{"compound": "trigonal Hf1 S3 Ta1 Te1", "space_group": "P3m1", "system": "at 0.5 GPa", "method": "DFT (LDA)", "density of states within about 0.2 eV of the Fermi level [states/eV per atom]": 0.539}